First-principles data

We ran PBEsol on the (001) surface of Ag (space group Fm-3m) (10.1 Å film) and found that its workfunction is 4.3 eV. In experiments on the (001) surface of Ag (Fm-3m), the work function is 4.64 eV (fcc, single crystal, (001) face). We ran PBE on the (010) surface of AuCuSn2 (space group Imm2) (5.3 Å film) and found that its workfunction is 4.4 eV.